First-principles data

H2S adsorbed on the Mo(110)(2×1)-O surface with O in threefold hollows at 1/2 ML, coverage 0.89 per nm², reacted: split into SH (on Mo) and H (on Mo), 1 S-H bond opened
functional: RPBE
remark: not checked against measurements; other products may be lower
reactive adsorption energy from the gas (negative if exothermic): -1.04 eV